DFT results

| Formula | Space group | Case | Theory | Remark | Result |
|---|---|---|---|---|---|
| MnNiF6 | R-3 | magnesium substitutional on manganese (Mg_{Mn}), 1 out of 4 | r2SCAN+rVV10 | - | total spin magnetic moment of the cell 19 Bohr magnetons; largest on-site spin moment 2.637 Bohr magnetons |
| ordered Mg0.4Zn0.6Se0.8Te0.2 | R3m | (11-20) surface, 8.2 Å thick film | DFT (PBEsol) | - | VBM depth below vacuum 5.79 eV |
| Ta3Sn | Pm-3n | nickel substitutional on tin (Ni_{Sn}), 1 out of 8 | DFT (PBEsol) | - | ΔE_sub 0.90 eV |
| ScSbSe | P4/nmm | (110) surface, 13.4 Å thick film | DFT (PBEsol) | doubtful | average DOS within approximately ±0.2 eV of the Fermi level 0.507 states/eV per atom |
| HgGa4Sb4Te | R3m | Sn substituting for Sb (site 3 of 4), 1 in 16 | DFT (PBEsol) | - | ΔE_sub 0.57 eV |
| LaHf2Ir2 | I4/mmm | - | DFT (PBEsol) | - | V/N 21.9 Å³/atom |
| La3FeAu | C2/m | (010) surface, 7.7 Å thick film | HISS | - | net magnetization 0.16 μ_B/atom |
| ScNbN2 | P63/mmc | - | hybrid DFT (HSE06) | - | calculated lowest direct bandgap 0.466 eV |
| Sr2NH | Fd-3m | - | DFT-LDA | - | ΔHf -0.87 eV per atom |
| MnBiS2 | C2/m | - | DFT (PBEsol) | - | net magnetization 0.52 μ_B/atom |
| BaIr2BAs | I4mm | (100) surface, 6.0 Å thick film | DFT (r2SCAN) | - | workfunction 4.03 eV |
| ordered Ga0.75Al0.25Te0.25Se0.75 | P3m1 | neutral aluminum vacancy (V_{Al}) (next to 1 Ga and 3 Te), supercell of 64 atoms | r2SCAN+D3(BJ) | doubtful: the moment doesn't fit the electron count, so bands are partly filled on this k-mesh | calculated gap between the highest occupied and lowest unoccupied levels 0.000 eV |
| Sr3MgC8 | Cm | - | DFT (r2SCAN) | doubtful: the cell and its end members may not have kept one structure | mixing energy relative to MgC2 and SrC2 in the C2/m structure 44.17 meV per atom |
| Ag5PO4Te | P4/nmm | - | hybrid DFT (HSE06) | - | calculated largest gap near EF 1.406 eV; calculated gap between the highest occupied and lowest unoccupied levels 1.406 eV |
| Y2NbVSe8 | I-4 | - | revTPSS | doubtful: the cell and its end members may not have kept one structure | mixing energy relative to YVSe4 and YNbSe4 in the I41/a structure 2.843 meV per atom |
| WTiO4 | P21212 | (100) surface, 11.6 Å thick film | DFT (r2SCAN) | - | surface formation energy 1.33 J m-2 |
| TiAuAl | I4mm | (110) surface, 8.3 Å thick film | EAM (force field) | - | surface formation energy 1.06 J m-2 |
| Cu2Sb2Se5 | C2/m | - | HSE06+D3(BJ) | doubtful: it includes the strain energy of another functional's geometry | ΔHf -0.09 eV per atom |
| Cs2BaI4 | C2/m | (001) surface, 9.3 Å thick film | hybrid DFT (HSE06) | - | calculated band gap Eg 4.40 eV |
| MgPb2Se3 | P-3m1 | neutral lead antisite on the selenium site (Pb_{Se}) (site 4 of 4), 48-atom host supercell, chemical potentials taken from the elemental phases | DFT-LDA | doubtful: it includes the strain energy of another functional's geometry | energy of formation 3.67 eV |
| FeSeO4 | Pmn21 | - | r2SCAN+rVV10 | not the ground state | largest on-site spin moment 3.567 Bohr magnetons |
| HfIrAl2 | Cmcm | (010) surface, 14.3 Å film | hybrid DFT (HSE06) | - | workfunction 3.57 eV |
| Ba3RuN3 | P63/m | (0001) surface, 10.9 Å thick film | hybrid DFT (HSE06) | doubtful: the gap is so narrow that the bands may be crossed or inverted | calculated band gap Eg 0.07 eV |
| Ta5Mo4 | I4/mmm | (110) surface, 20.4 Å thick film | hybrid DFT (HSE06) | doubtful: the k-mesh, or the interpolation on it, may be too coarse | workfunction 4.85 eV |